DFT results

RuPd5 (space group #189), ε_[11-20] = +3%, uniaxial by DFT (PBEsol) → minimum optical phonon frequency ω_min at the Γ point (imaginary modes negative) 99.73 cm⁻¹
CrB-type NbB, ε_biax = +1.5% in the (010) plane by PET-OMat-S (machine-learned potential) → minimum optical phonon frequency ω_min at the Γ point (imaginary modes negative) 205.1 cm⁻¹
MgHfAg4 (space group #65), at p = 1.5 GPa by r2SCAN meta-GGA → minimum optical phonon frequency ω_min at the Γ point (imaginary modes negative) 31.35 cm⁻¹
In2Te5 (space group #87), -4.5% (001) biaxial strain, out-of-plane dimension fixed by r2SCAN meta-GGA → minimum optical phonon frequency ω_min at the Γ point (imaginary modes negative) 43.73 cm⁻¹, relative permittivity εr (electronic contribution, averaged over directions) 13.79, long-wavelength index of refraction (isotropic average) 3.714
zircon-type BiVO4, ε_biax = -1.6% in the (001) plane by DFT (PBEsol) → minimum optical phonon frequency ω_min at the Γ point (imaginary modes negative) 37.35 cm⁻¹, relative permittivity εr (electronic contribution, averaged over directions) 5.947, long-wavelength index of refraction (isotropic average) 2.439, birefringence (ne − no) 0.363 [experimental value: unstrained BiVO4 (phase not stated): refractive index = 2.45 (single crystal, at 670 nm, mean refractive index)]
Cd3HgTe4 (space group R3m), at 2 GPa by DFT-LDA → minimum optical phonon frequency ω_min at the Γ point (imaginary modes negative) 18.12 cm⁻¹
ordered Ga0.5Al0.5BN2 (space group #38) by optB86b-vdW → minimum optical phonon frequency ω_min at the Γ point (imaginary modes negative) 196.1 cm⁻¹
VNi2Ag (space group #123) by r2SCAN meta-GGA → minimum optical phonon frequency ω_min at the Γ point (imaginary modes negative) 105.8 cm⁻¹
Pt3Ni2Ag (space group #123) by r2SCAN meta-GGA (remark: doubtful: the result may have an error that comes from the set-up or the analysis) → minimum optical phonon frequency ω_min at the Γ point (imaginary modes negative) 43.84 cm⁻¹
LaPtSn (space group #187) by DFT (PBEsol) → minimum optical phonon frequency ω_min at the Γ point (imaginary modes negative) 78.48 cm⁻¹
Cs2CaMgF6 (space group Fm-3m) by DFT (PBEsol) → minimum optical phonon frequency ω_min at the Γ point (imaginary modes negative) 82.60 cm⁻¹, relative permittivity εr (electronic contribution, averaged over directions) 2.474, long-wavelength index of refraction (isotropic average) 1.573, birefringence (ne − no) 0.000
TlSnCl3 (space group R-3) by r2SCAN+rVV10 → minimum optical phonon frequency ω_min at the Γ point (imaginary modes negative) 34.94 cm⁻¹
TeO3 (space group #167), ε_[0001] = +3%, uniaxial by r2SCAN meta-GGA → minimum optical phonon frequency ω_min at the Γ point (imaginary modes negative) 220.4 cm⁻¹, Tr(κL)/3 at 300 K 57.97 W m-1 K-1, in-plane (⊥ c) lattice thermal conductivity at 300 K 48.18 W m-1 K-1, lattice contribution to the c-axis thermal conductivity at 300 K 77.55 W m-1 K-1, direction-averaged lattice contribution to the thermal conductivity at 300 K with every element isotopically pure 60.18 W m-1 K-1
ordered In0.25Ga0.75Sb (space group #160) by PET-OMat-S (machine-learned potential) → minimum optical phonon frequency ω_min at the Γ point (imaginary modes negative) 29.17 cm⁻¹
BeLi2Br4 (space group #121) by DFT (PBEsol) → minimum optical phonon frequency ω_min at the Γ point (imaginary modes negative) 41.83 cm⁻¹, relative permittivity εr (electronic contribution, averaged over directions) 2.953, long-wavelength index of refraction (isotropic average) 1.718, birefringence (ne − no) 0.010
T′-La2CuO4 (space group #139), ε_biax = +1% in the (110) plane by r2SCAN meta-GGA → minimum optical phonon frequency ω_min at the Γ point (imaginary modes negative) 118.9 cm⁻¹